Simulation summary

compound  space group  system  method  remark  result
pristine Mo(110)  -  band of the umbrella of CH3 bonded to C (mixed with the antisymmetric deformation of CH3 bonded to C; the lower in wavenumber of 2 such; one mode per cell) at the reacting site before the step Et* → CH2=CH2* + H* (earlier: Et is adsorbed alone), 1.1 nm² supercell  rev-vdW-DF2  such values missed their lab check in r2SCAN+rVV10  band position (harmonic approximation) 1382 cm-1
reaction Rh(hfac)(CO)2* + O* → Rh(hfac)(CO)* + CO2* on Rh(211) precovered with 5.6 O per nm²  -  1.78 nm² cell, hfac: hexafluoroacetylacetonate  harmonic transition-state theory on r2SCAN+rVV10//rev-vdW-DF2  the same calculation in rev-vdW-DF2 missed its lab check on clean surfaces' barriers; the layer rearranges into a higher form than its reference, and a lower one may exist; the barrier may be too high, as the path starts above the reactants' lowest state; the barrier may be too low, as DFT didn't follow the whole path; the slab's lower magnetic state isn't used; may be too fast, as any rise to the separated fragments isn't counted  lg(k$_f$/s⁻¹) at 200 °C, site-normalised, unit coverages -3.0; lg(k$_f$/s⁻¹) at 300 °C, site-normalised, unit coverages -0.2; lg(k$_f$/s⁻¹) at 400 °C, site-normalised, unit coverages 1.8
antipolar orthorhombic (Pbca) Hf0.5Zr0.5O2 with Al on 6.25% of the cation sites and F on 3.12% of the anion sites  -  stress-free, one quasi-random Hf15Zr15Al2O62F2 cell  DFT-LDA  not checked against measurements  energy referenced to the polar Pca21 structure -4.2 meV per formula unit
InSb (space group F-43m) doped with 2.3×10²⁰ cm⁻³ Si occupying 1.56% of the In sublattice  -  ordered doping with neutral centers, lattice parameters constrained to undoped r2SCAN+rVV10 values, excluding spin-orbit coupling  LAK on r2SCAN geometries  not checked against measurements; the band is ill-defined at some k-points; the sampled k-points may miss some valleys  Fermi level relative to the conduction band minimum 0.807 eV
OH-terminated α-cristobalite SiO$_2$(101) with 4.9 single Si-OH groups per nm²  -  band of the O-H stretch of OH bonded to Hf (one mode per cell) at the reacting site after the step Hf-O-H* + ZnEt2 → Hf-O-ZnEt* + C2H6 (earlier: HfCl4 binds at O-H and loses Cl as HCl, then H2O replaces the grafted group's Cl with OH, releasing HCl (three times)), 1.6 nm² supercell  r2SCAN+rVV10  the product may have lower forms  avg. bond length (stretching bonds) 0.958 angstrom; longitudinal Cartesian force constant between the bonded atoms 51.3 eV/Å²
single silver atom on the (110) face of niobium  -  -  r2SCAN+rVV10  this method missed its lab check on metal adatoms  adatom adsorption energy, E$_{ads}$ = E(slab+atom) − E(slab) − E(atom) -3.166 eV
HfO2  Pca21  Ti on Hf's site next to interstitial H, charge -2, spin 1/2, about C1 symmetry, nucleus: Ti with 7 O at 2.08 to 2.47 Å, part of the defect and with the most spin  DD-PBE0 on HSE06 geometries  not checked against measurements; the electron may be partly the host's own  quadrupole coupling constant eQV_zz/h for titanium-47 48.7 MHz
V$_2$AlC  P6$_3$/mmc, No. 194  Mₙ₊₁AXₙ structure, (10$\bar{1}$0) plane sheared along [$\bar{1}$2$\bar{1}$0], remaining stresses relaxed to zero  DFT (PBEsol)  -  shear stress (true) at 21% applied shear strain 23.6 GPa; shear stress (true) at 24.5% applied shear strain 24.9 GPa; shear stress (true) at 28% applied shear strain 24.2 GPa